First-principles data

CHGNet 0.3.0 (machine-learned potential) run on ZrBeSi [P63/mmc, hexagonal], +1.5% biaxial strain in the (10-10) plane, other dimensions held (remark: without LO-TO splitting) finished: highest optical phonon frequency at Γ = 553 1/cm
EAM (force field) run on L10 CoPt [P4/mmm, tetragonal] finished: modulus of rigidity (Hill average) = 66.72 GPa, E_Hill = 182.9 GPa, c11 = 346.4 GPa, c12 = 165.9 GPa, c13 = 212.0 GPa, c33 = 261.9 GPa; vs experiment: CoPt (phase not stated): Young's modulus 196.13 GPa (tempered after quenching, partly ordered)